formula	case	theory	remark	Pt 4f binding energy shift with respect to the same atom without the defect [eV]	initial-state component of the Pt 4f CLS vs. the same atom in the defect-free cell [eV]	final-state contribution to the Pt 4f core-level shift relative to the same atom without the defect [eV]
monoclinic HfO₂(010) with platinum(111) top and bottom electrodes	Pt atom (bonded to 1 H at 1.58 Å and 9 Pt at 2.68 to 3.08 Å; bonded to the added H; in the electrode's outer plane) at H on O's site (1.7 Å into the monoclinic HfO2(010) from the electrode's outer plane) in a stack	PBEsol ΔSCF on r²SCAN geometries	atoms' shifts narrowly missed their lab check; one small model of the interface	0.36	0.10	0.26